{"compound": "ZnVMoO4", "space_group": "C2/c, #15", "method": "r2SCAN+U", "number of electrons in occupied 3d states per Zn atom": 9.9, "band center ε_3d − E_VBM of occupied Zn states [eV]": -6.15, "number of electrons in occupied 3d states per V atom": 3.1, "band center ε_3d − E_VBM of occupied V states [eV]": -2.51, "number of electrons in occupied 4d states per Mo atom": 4.1, "band center ε_4d − E_VBM of occupied Mo states [eV]": -3.45}
{"compound": "Tb2Co3Ga9", "space_group": "Cmcm, #63", "method": "DFT-r2SCAN", "number of electrons in occupied 5d states per Tb atom": 2.5, "occupied Tb 5d band centre relative to EF [eV]": -2.78, "number of electrons in occupied 3d states per Co atom": 8.0, "occupied Co 3d band centre relative to EF [eV]": -1.43, "number of electrons in occupied 4s states per Ga atom": 1.0, "occupied Ga 4s band centre relative to EF [eV]": -6.62}
{"compound": "La2ONBr", "space_group": "C2/m, #12", "method": "DFT-r2SCAN", "number of electrons in occupied 2p states per N atom": 3.8, "band center ε_2p − E_VBM of occupied N states [eV]": -0.77, "number of electrons in occupied 4p states per Br atom": 5.4, "band center ε_4p − E_VBM of occupied Br states [eV]": -3.54}
{"compound": "Hf4NiCuAs2", "space_group": "Pm", "method": "DFT-r2SCAN", "number of electrons in occupied 4s states per As atom": 1.5, "occupied As 4s band centre relative to EF [eV]": -12.43, "number of electrons in occupied 4p states per As atom": 3.8, "occupied As 4p band centre relative to EF [eV]": -4.54}
{"compound": "Ti3NbC4", "space_group": "Cmmm", "method": "DFT-r2SCAN", "number of electrons in occupied 3d states per Ti atom": 2.7, "number of electrons in occupied 4d states per Nb atom": 3.9, "number of electrons in occupied 2p states per C atom": 3.3, "occupied C 2p band centre relative to EF [eV]": -3.66}
{"compound": "Fr2KScBr6", "space_group": "Fm-3m, #225", "method": "r2SCAN+rVV10", "number of electrons in occupied 3p states per K atom": 6.0, "band center ε_3p − E_VBM of occupied K states [eV]": -11.70, "number of electrons in occupied 3d states per Sc atom": 1.5, "number of electrons in occupied 4p states per Br atom": 5.6, "band center ε_4p − E_VBM of occupied Br states [eV]": -1.11}
{"compound": "La2SiN3", "space_group": "Cmce, #64", "method": "DFT-r2SCAN", "number of electrons in occupied 5d states per La atom": 1.5, "occupied La 5d band centre relative to EF [eV]": -3.68, "number of electrons in occupied 4f states per La atom": 0.2, "occupied La 4f band centre relative to EF [eV]": -3.16, "number of electrons in occupied 3p states per Si atom": 1.0, "occupied Si 3p band centre relative to EF [eV]": -6.57}
{"compound": "BaSrCuS3", "space_group": "Cmcm, #63", "method": "r2SCAN+rVV10", "number of electrons in occupied 5p states per Ba atom": 6.0, "occupied Ba 5p band centre relative to EF [eV]": -12.12, "number of electrons in occupied 3d states per Cu atom": 9.6, "occupied Cu 3d band centre relative to EF [eV]": -2.34, "number of electrons in occupied 3p states per S atom": 5.2, "occupied S 3p band centre relative to EF [eV]": -1.93}